Relaxed structures from a DFT study of an O vacancy holding one H in amorphous Ga-Sn-Zn oxide (Ga:Sn:Zn = 1:2:4)

They can include metastable forms and reference structures, such as a clean host or a free molecule. Learned potentials proposed many of the starting structures, and made any amorphous part.

A periodic cell (Ga10HO94Sn20Zn40, charge +1), relaxed in HSE06:
165
Lattice="12.6752 0 0 0 12.6752 0 0 0 12.6752" pbc="T T T"
Zn 12.648 8.672 0.011
O 11.902 1.35 0.211
O 8.854 1.593 0.152
O 5.035 6.018 0.202
O 1.858 9.03 0.2
Ga 8.737 12.469 0.181
Zn 5.548 11.528 0.377
Sn 8.155 8.268 0.455
O 6.289 8.843 0.478
O 4.253 0.448 0.734
O 5.859 2.986 0.758
O 0.436 3.734 0.848
O 10.11 8.66 0.804
O 12.136 10.647 0.818
Ga 7.708 2.724 1.079
Zn 2.448 3.688 1.113
O 2.411 5.712 1.196
Zn 2.415 12.432 1.227
O 10.8 5.582 1.358
Sn 0.251 5.711 1.455
Ga 12.511 2.163 1.711
Ga 4.096 6.418 1.72
O 8.788 11.522 1.748
Zn 2.25 9.252 2.022
Zn 10.612 10.651 2.001
O 6.867 0.931 2.056
Sn 5.045 1.78 2.128
O 1.304 1.165 2.158
Zn 5.625 9.097 2.248
O 8.295 7.271 2.251
O 3.879 8.17 2.322
O 5.77 11.058 2.403
O 12.494 7.409 2.482
O 3.401 2.923 2.633
O 8.496 3.374 2.628
Sn 10.376 7.352 2.593
O 2.518 11.11 2.611
Zn 10.219 4.254 2.862
O 5.116 5.661 3.018
O 11.522 2.687 3.143
Sn 7.483 12.049 3.196
O 10.655 9.152 3.332
Zn 6.882 6.373 3.432
O 0.723 5.202 3.464
Zn 4.196 11.322 3.635
O 10.925 11.826 3.569
O 4.112 0.619 3.707
Sn 2.289 1.417 3.845
O 5.789 2.736 3.843
Zn 10.573 0.992 3.942
O 10.366 5.891 3.946
O 1.607 8.9 3.867
O 5.993 8.273 3.98
Zn 4.444 4.25 4.072
O 8.251 10.358 4.135
Zn 1.113 10.774 4.133
O 8.614 0.86 4.303
Sn 0.996 7.057 4.261
Sn 7.77 2.995 4.441
Zn 3.865 8.388 4.42
Zn 0.104 3.651 4.549
O 7.396 5.036 4.84
Sn 10.338 10.42 4.844
O 1.447 12.586 4.839
O 1.882 2.92 4.965
O 6.466 12.277 5.007
O 2.887 6.845 5.097
Zn 5.343 1.21 5.223
O 3.853 10.239 5.216
O 9.576 3.428 5.263
Sn 7.207 9.11 5.275
Zn 9.306 5.428 5.469
O 11.532 1.19 5.605
O 12.313 10.633 5.637
O 8.315 7.511 5.69
O 12.581 7.183 5.877
H 10.156 9.018 5.888
O 4.234 4.572 6.01
O 7.003 2.167 6.1
Sn 7.973 0.157 6.286
O 12.109 3.786 6.349
O 9.291 11.311 6.433
Ga 10.58 2.498 6.525
Zn 6.988 6.28 6.491
Sn 0.178 12.631 6.455
Ga 3.928 6.348 6.592
Zn 2.823 3.102 6.653
O 5.439 7.47 6.706
O 4.356 1.874 6.776
Zn 11.907 5.687 6.8
Zn 0.071 8.963 6.772
Zn 5.729 3.524 6.865
O 6.605 9.995 6.855
Sn 3.21 10.591 7.045
O 9.292 1.323 7.25
O 1.955 8.981 7.244
O 9.981 5.703 7.348
Zn 9.597 7.724 7.315
O 0.991 1.484 7.467
O 1.543 11.569 7.474
Zn 10.534 10.565 7.739
O 6.483 5.05 7.791
O 11.144 8.79 8.024
O 11.62 12.074 8.015
O 6.907 0.143 8.075
O 2.127 3.921 8.233
O 4.139 11.971 8.15
Sn 0.286 3.087 8.287
O 3.299 6.611 8.309
O 8.05 7.966 8.418
Sn 6.193 8.74 8.357
O 10.957 2.716 8.517
O 4.204 9.42 8.479
Sn 4.891 1.082 8.552
Zn 8.076 1.968 8.565
O 12.324 5.04 8.687
O 6.219 2.596 8.816
Zn 1.609 5.667 9.035
Sn 2.502 8.422 9.12
Zn 10.709 0.652 9.213
Sn 10.377 4.767 9.241
Zn 0.767 11.682 9.253
Ga 6.778 4.279 9.368
O 8.568 3.783 9.538
O 0.876 7.391 9.522
O 6.491 10.352 9.666
O 3.536 1.874 9.808
Zn 11.701 7.842 9.762
Zn 4.565 10.986 9.832
O 8.841 0.724 10.021
Zn 4.47 6.247 10.03
O 5.926 7.643 10.031
O 1.997 10.261 9.972
Sn 7.265 12.108 10.048
O 10.223 6.554 10.108
Zn 8.458 7.583 10.218
O 0.768 2.877 10.267
Ga 2.552 3.33 10.335
O 12.271 0.044 10.365
O 5.432 0.244 10.36
O 2.774 5.151 10.635
O 5.752 4.823 10.714
O 3.367 7.836 10.889
O 11.761 9.308 11.044
O 10.68 3.944 11.154
Zn 9.066 2.743 11.288
O 8.61 9.24 11.371
Zn 5.141 8.622 11.541
Zn 4.126 1.223 11.595
Zn 12.258 2.973 11.706
Zn 2.098 6.664 11.833
Ga 2.428 10.338 11.762
O 4.299 10.515 11.777
Ga 10.255 9.821 11.851
O 8.283 6.658 12
O 10.189 11.668 11.992
O 7.205 11.887 12.049
O 3.208 2.944 12.165
O 1.636 11.983 12.216
Sn 12.245 12.16 12.223
Zn 4.694 4.162 12.262
Zn 9.808 5.359 12.329
Zn 6.821 5.472 12.33
O 0.257 6.704 12.424
O 8.194 4.103 12.555
